First-principles data

Calculations on rhombohedral GaB3As4 in R3m, No. 160 with LDA (remark: doubtful: the gap is so narrow that the bands may be crossed or inverted) yield a calculated lowest direct bandgap of 0.765 eV. With r2SCAN, we obtain for monoclinic ordered AlP0.25As0.75 in Cm, No. 8 (using the Ga4PAs3 cell parameters) (remark: without LO-TO splitting) a highest phonon wavenumber at q = 0 (without LO–TO splitting) of 415 cm^-1.